Simulation summary

Crystal & Space group & System & Method & Remark & Result \\
\hline
electron-induced cleavage of a free GeF(NH$_{2}$)$_{3}$ molecule into neutral GeF(NH$_{2}$)$_{2}$, the NH$_{2}$⁺ fragment ion and 2 outgoing electrons & - & - & r²SCAN-D4//ωB97X-D3(BJ) & not checked against measurements & thermochemical threshold energy at 0 K 14.59 eV \\
amorphous Hf2Si2O5N2 & - & reaction Si-O + HF → Si-F + H-O of one molecule with one Si-O bond, at one 1.6 Å bond picked for a low transition state, with the attacked Si bonded to 3 O and 1 N, and the leaving O to 1 Si and 1 Hf at an angle of 137° to the bond & PBE0-D3(BJ) on r²SCAN+rVV10 geometries & a learned potential made the glass & computed gap of the cell at Γ (before the molecule comes) 4.96 eV; computed gap of the cell at Γ (with the molecule beside it, before it reacts) 4.98 eV \\
ordered Hf$_{0.5}$Zr$_{0.5}$O$_{2}$ & Pc & Rh$_\text{Hf}$ defect, ordered phase of the alloy, minimum-energy defect configuration at each q & hybrid DFT (HSE06) & the supercell may bias an open shell's anisotropy; not checked against measurements & transition level above the valence band top at a hydrostatic volume change of -1.5% (+1/0) 1.069 eV; transition level above the valence band top at a hydrostatic volume change of +1.5% (+1/0) 1.141 eV; transition level above the valence band top at -2% biaxial strain in the (001) plane (+1/0) 1.055 eV; transition level above the valence band top at +2% biaxial strain in the (001) plane (+1/0) 1.186 eV; transition level above the valence band top at -1% strain under uniaxial stress along [100] (+1/0) 1.044 eV; transition level above the valence band top at +1% strain under uniaxial stress along [100] (+1/0) 1.155 eV \\
the gas-phase dissociative electron attachment e⁻ + GeH3(OiPr) → GeH2(OiPr)⁻ + H & - & - & ωB97M-V//ωB97X-D3(BJ) & not checked against measurements & thermochemical threshold energy at 0 K 1.59 eV \\
gaseous CrBr2 & - & name: chromium dibromide & binary-encounter-Bethe (BEB) theory on Hartree-Fock orbitals with an ωB97M-V threshold & not checked against measurements; its ionization threshold is unsure; Hartree-Fock's electronic state may differ from DFT's & total electron-impact ionization cross section at 10 eV 0.0142 Å²; total electron-impact ionization cross section at 12 eV 0.475 Å²; total electron-impact ionization cross section at 15 eV 2.55 Å²; total electron-impact ionization cross section at 20 eV 5.47 Å²; total electron-impact ionization cross section at 30 eV 8.78 Å²; total electron-impact ionization cross section at 50 eV 11.0 Å² \\
gaseous AlCl(NiPr2) & - & name: chloro(diisopropylamido)aluminium & ωB97X-D3(BJ) & - & zero-point energy 5.391 eV \\
4-formula-unit SrTiO$_{3}$ perovskite supercell with 1 Zr substituted for Ti & - & P1 structure, (001) film constrained to the SrRuO$_{3}$ lattice & DFT-PBEsol & not checked against measurements; functionals give different space groups; for one orientation of the dopants & lowest zone-center optical phonon (20-atom cell, no LO-TO splitting) 32 cm-1; highest zone-center optical phonon (20-atom cell, no LO-TO splitting) 820 cm-1 \\
amorphous InGaZnO with metal composition In:Ga:Zn = 3:2:1 in atomic ratio & - & - & DD-RSH-CAM (Thomas-Fermi range) & a learned potential made the glass; this method's gaps are too wide, to judge by measurements; larger cells give narrower gaps & computed gap with tail states 4.04 eV \\
Nb$_{4}$N$_{3}$ & I4/mmm & Co$_\text{Nb}$ defect, most stable of the symmetry-inequivalent sites & DFT (r2SCAN) & not checked against measurements & solution energy (against bulk Co and bulk Nb) 2.13 eV \\
one Hf atom on free-standing graphene with a six-atom hole (one ring) whose 6 rim atoms are replaced by N & - & where it lands, in a periodic sheet of 66 atoms & r²SCAN+rVV10 & - & work function (on the atom's side) 4.13 eV \\
gas-phase ion-pair dissociation e⁻ + TiF(OH)$_{3}$ → Ti(OH)$_{3}$⁺ + F⁻ + e⁻ & - & - & CCSD(T)//ωB97X-D3(BJ) & not checked against measurements & thermochemical threshold energy at 0 K 9.87 eV \\
reaction Mo((CH3)3CN)2(N(CH3)2)* → Mo((CH3)3CN)2* + N(CH3)2* on Si-terminated hexagonal MoSi2(10-11) & - & - & rev-vdW-DF2 & - & Mo-N distance in the transition state (breaking bond) 3.11 Å; magnitude of the transition state's imaginary frequency (rigid slab) 34 cm-1; net Bader charge on the adsorbate in the transition state -1.02 e; zero-point correction to the forward barrier -0.04 eV \\
SiBr$_{4}$/fluorinated α-Al$_{2}$O$_{3}$(0001) (15.3 bridging F nm⁻²) & - & 0.73 intact molecules per nm² & RPBE-D3//r²SCAN+rVV10 & not checked against measurements & adsorption energy (negative if bound) -0.40 eV \\
c-silicon & - & Zr$_\text{i}$ defect, charge +1, spin 3/2, about Td symmetry, nucleus: Si with 4 Si at 2.34 to 2.47 Å and 1 Zr at 2.81 Å, 2.81 Å from the atom with the most spin, mean of 6 alike & hybrid DFT (HSE06) & the isotropic part lacks core polarization & principal ²⁹Si hyperfine value (smallest in size) 3.80 MHz; principal ²⁹Si hyperfine value (middle in size) 3.84 MHz; principal ²⁹Si hyperfine value (largest in size) -8.68 MHz \\
otherwise H-covered 4H-SiC(0001) & - & reaction SiCl3CH3(g) → SiCl2CH3* + Cl* (dissociative adsorption) at two neighbouring top atoms (bare Si and bare Si), 0.98 nm² cell & r²SCAN+rVV10 & its electronic state is in doubt & zero-point correction to the transition-state energy (relative to the separated reactants) 0.01 eV; zero-point correction to the reaction energy (from the separated reactants to the product) 0.06 eV \\
an O vacancy in amorphous InGaZnO4 (cooled at 270 K/ps) & - & 168-atom sample no. 8, Fermi level at the conduction band minimum, against ½O2 & DFT (r2SCAN) & a learned potential made the glass; not checked against measurements; corrected for the glass's own relaxation & lowest formation energy plus long-range migration barrier (charge +2) 3.43 eV \\
the aqueous oxidation of the Ge-Si bond of GeH2(SiH3)-SiH3 (a cluster model of SiGe) by HO2⁻ & - & 1 further explicit water, etchant at 1 mol/L, an alternative to the lowest path found, multistep oxidation & DLPNO-CCSD(T)/CBS//B3LYP-D4 plus ωB97M-V/SMD solvation & this method missed its lab check; rough, as a constrained structure stands in for a saddle; with so few waters the separated reactants lie too high, so the etchant seems too reactive; ωB97M-V's barriers for Ge and SiGe are far above those from measured etch rates & Gibbs energy barrier at 25 °C (largest rise from the reactants or any minimum reached first) 32.0 kJ/mol \\
isolated Pt atom on suspended single-layer h-BN containing a V_B, strained 2% biaxially in tension & - & - & HSE06+rVV10 on r²SCAN+rVV10 geometries & the same calculation in r2SCAN+rVV10 missed its lab check & binding energy (at its deepest site, against the free atom, positive if bound) 7.11 eV; energy relative to the free atom (at the transition state for passing through) -6.02 eV; energy relative to an adatom on the pristine sheet (at its deepest site) -5.42 eV; energy relative to an adatom on the pristine sheet (at the transition state for passing through) -4.33 eV \\
Ti-doped antipolar orthorhombic Pbca HfO$_{2}$ with 6.25% of the cation sites occupied by Ti & - & in-plane lattice fixed to the polar phase's (001) plane at -2% biaxial strain, most stable orientation of this phase, one Hf$_{30}$Ti$_{2}$O$_{64}$ special quasirandom structure & DFT (r2SCAN) & not checked against measurements & energy relative to the polar Pca21 film -37.4 meV per formula unit \\
wurtzite zinc oxide & P6$_{3}$mc & Ga$_\text{Zn}$-N$_\text{O}$ associate, charge 0, atom: O with 1 Ga at 1.90 Å and 3 Zn at 2.00 to 2.03 Å, 1.9 Å from the defect & PBEsol ΔSCF on r²SCAN geometries & such values missed their lab check & core-level O 1s binding-energy shift (relative to the perfect crystal) 0.41 eV \\
the reaction Al(CH3CH(CH2)CH3)2* + TiCpCl3* → Al(CH3CH(CH2)CH3)2Cl* + TiCpCl2* on Al-terminated Al3Ti(110) & - & - & harmonic transition-state theory on optB88-vdW//rev-vdW-DF2 & the same calculation in rev-vdW-DF2 missed its lab check on barriers; the program warned about an electronic state & log10 of the backward rate constant in s⁻¹ (300 °C, per site at unit coverages) 6.4 \\
gas-phase dissociation GeMe(NMe2) → Ge(NMe2) + CH3 & - & - & B2GP-PLYP-D3(BJ)//ωB97X-D3(BJ) & not checked against measurements & bond dissociation energy at 0 K 2.65 eV \\
2 QL α-In$_{2}$Se$_{3}$ film (AbBcA BaCcB from bottom to top, four-coordinate sides on the outside) & - & with +4% biaxial strain applied, stacking notation starts at the bottom, capitals mark anions & HSE06 on r²SCAN+rVV10 geometries & not checked against measurements & mean electrostatic potential at the upper layer's atoms minus the lower's 3.8 mV \\
clean Mo(110) compared with amorphous SiO$_{2}$ with an OH density of 4.1 nm⁻² & - & initial uptake of tricarbonyl(cycloheptatriene)molybdenum after the inhibitor pyridine (100 Pa; a full layer wherever it stays), precursor pressure of 10 Pa & transition-state theory on r²SCAN+rVV10 (no better than guessing on published processes) & this method missed its lab check on sticking probabilities; first steps on ideal surfaces, not a film's selectivity; one patch of a glass that a learned potential made; the limits are for a further step that takes 1 s or no time; the slab has a lower form; this approach missed its lab check on selectivity; uptake on Mo(110) is rough; uptake on SiO2 may be too low & lower limit of log10 of the uptake rate on Mo(110) over that on SiO2 (250 °C) -24.5; lower limit of log10 of the uptake rate on Mo(110) over that on SiO2 (350 °C) -20.9; upper limit of log10 of the uptake rate on Mo(110) over that on SiO2 (250 °C) -21.8; upper limit of log10 of the uptake rate on Mo(110) over that on SiO2 (350 °C) -16.5 \\
Si2H6 adsorbed on Si-terminated ZrSi2(021) (axes c < a < b) & - & - & r²SCAN+rVV10//rev-vdW-DF2 & the same calculation in rev-vdW-DF2 missed its lab check on binding energies; a pose with a barely broken bond is lower; some starts fell apart, so it may be short-lived & harmonic free energy of adsorption at 10 Pa (200 °C) 0.66 eV; harmonic free energy of adsorption at 10 Pa (300 °C) 0.90 eV; harmonic free energy of adsorption at 10 Pa (400 °C) 1.14 eV \\
electron-impact cracking of S$_{2}$Cl$_{2}$ gas to SSCl⁺ + Cl + 2e⁻ & - & parent molecule: disulfur dichloride & CCSD(T)//ωB97X-D3(BJ) & not checked against measurements & thermochemical threshold energy at 0 K 11.12 eV \\
Mo(C$_{2}$H$_{4}$)Cl$_{3}$(ads) → MoCl$_{3}$(ads) + C$_{2}$H$_{4}$(ads) on Mo(110) & - & - & rev-vdW-DF2 & this method puts whole depositions too far uphill & reaction energy (each species adsorbed separately) 0.52 eV \\
added Ru atom in a-SiCN:H (H content 39 at.%) & - & for q = +2, averaged over cells with only the lowest-energy site of each counted & DFT (r2SCAN) & this method missed its lab check; the glass is a bond-switching model & distance from Ru to its nearest atom 1.63 Å \\
exchange reaction MoO$_{2}$I$_{2}$(g) + Zn(C$_{2}$H$_{5}$)$_{2}$(g) → MoO$_{2}$(C$_{2}$H$_{5}$)I(g) + Zn(C$_{2}$H$_{5}$)I(g) & - & - & transition-state theory with Eckart tunneling on PBE0-D3(BJ)//ωB97X-D3(BJ) & not checked against measurements & log10 of the rate constant in cm³ molecule⁻¹ s⁻¹ (100 °C, high-pressure limit) -16.9; log10 of the rate constant in cm³ molecule⁻¹ s⁻¹ (200 °C, high-pressure limit) -16.8; log10 of the rate constant in cm³ molecule⁻¹ s⁻¹ (300 °C, high-pressure limit) -16.7; log10 of the rate constant in cm³ molecule⁻¹ s⁻¹ (400 °C, high-pressure limit) -16.6 \\
dissociation of aqueous [BF$_{2}$(OH)(H$_{2}$O)] into H⁺ and [BF$_{2}$(OH)$_{2}$]⁻ & - & - & PBE0-D3(BJ)/SMD//B3LYP-D4 with no outer waters and a literature proton hydration energy & the same calculation in ωB97M-V/SMD missed its lab check; the method's mean absolute error on like measurements is 4.1 log units & pKa at 25 °C 0.4 \\
splitting of chemisorbed Hf(NH) into a hafnium adatom and adsorbed NH on HfN(100) with a mixed hafnium/nitrogen termination & - & - & optB88-vdW//rev-vdW-DF2 & the same calculation in rev-vdW-DF2 missed its lab check; the program warned about an electronic state & activation barrier from the adsorbed reactant 2.28 eV \\
amorphous Si$_{3}$N$_{4}$ with 4.3×10¹⁴ cm⁻² NH$_{2}$ and 4.3×10¹⁴ cm⁻² NH & - & HfI4 adsorbed on a full inhibitor layer of acetic acid (bound by AcOH + NH2* → C2H3O2* + NH3; 4.3 per nm²), 1.16 nm² slab cell, gas phase at 10 Pa & transition-state theory on HSE06-D3(BJ)//r²SCAN+rVV10 & not checked against measurements; one patch of a glass that a learned potential made; the slab has a lower form; with estimated vibrations & log10 of the equilibrium fractional coverage by the intact molecule, ignoring reactions (250 °C) -0.1 \\